First-principles data

Formula  Symmetry  Method  Result
NaCuUSe₃  Cmcm  r²SCAN  site-projected magnetic moment of Cu -0.05 μ_B; site-projected magnetic moment of U 2.03 μ_B
FeNi4Ru  P-1  r²SCAN  site-projected magnetic moment of Fe 3.15 μ_B; site-projected magnetic moment of Ru 0.47 μ_B